formula & space group & theory & result \\
\hline
Pt$_{2}$Pd$_{3}$Fe$_{2}$ & Cmmm & r²SCAN & magnitude of the Fe spin magnetic moment with spin-orbit coupling 3.33 Bohr magnetons; magnitude of the Pt spin magnetic moment with spin-orbit coupling 0.26 Bohr magnetons \\
ReBa$_{3}$O$_{5}$Cl$_{2}$ & Cmcm & r²SCAN & magnitude of the Re spin magnetic moment with spin-orbit coupling 0.33 Bohr magnetons \\
FeCo$_{3}$Ac$_{4}$O$_{12}$ & P$\bar{1}$ & r²SCAN+U & magnitude of the Fe spin magnetic moment with spin-orbit coupling 3.86 Bohr magnetons; total spin magnetization with SOC 8.99 μB per formula unit \\
MoTaTi$_{4}$ & C2/m & r²SCAN & magnitude of the Ti spin magnetic moment with spin-orbit coupling 0.20 Bohr magnetons \\
NaCeTeS & R3m & r²SCAN+rVV10 & magnitude of the Ce spin magnetic moment with spin-orbit coupling 1.00 Bohr magnetons \\
Ta3Se4S2 & P3m1 & r²SCAN+rVV10 & magnitude of the Ta spin magnetic moment with spin-orbit coupling 0.34 Bohr magnetons; total spin magnetization with SOC 2.12 μB per formula unit \\
PtNiBi$_{2}$O$_{8}$ & P2/m & r²SCAN+U & magnitude of the Ni spin magnetic moment with spin-orbit coupling 1.64 Bohr magnetons \\
PuCrNa$_{2}$S$_{4}$ & P2/m & r²SCAN & magnitude of the Cr spin magnetic moment with spin-orbit coupling 3.10 Bohr magnetons; magnitude of the Pu spin magnetic moment with spin-orbit coupling 4.36 Bohr magnetons \\
ZrPuRb$_{2}$Se$_{4}$ & P2/m & r²SCAN+rVV10 & magnitude of the Pu spin magnetic moment with spin-orbit coupling 4.76 Bohr magnetons; magnitude of the Zr spin magnetic moment with spin-orbit coupling 0.40 Bohr magnetons \\
CmP$_{3}$O$_{9}$·3H$_{2}$O & P$\bar{6}$ & r²SCAN & Cm spin moment magnitude (with SOC) 6.40 Bohr magnetons; total spin magnetization with SOC 6.84 μB per formula unit \\
CoCaPoO$_{5}$ & C2/c & r²SCAN+U & magnitude of the Co spin magnetic moment with spin-orbit coupling 2.44 Bohr magnetons \\
Cu$_{2}$BaTlCl$_{6}$ & C2/c & r²SCAN+U+rVV10 & magnitude of the Cu spin magnetic moment with spin-orbit coupling 0.30 Bohr magnetons \\